Simulation summary

* ScSbSeTe2, nanosheet: LDA (remark: doubtful) electron affinity χ 4.9 eV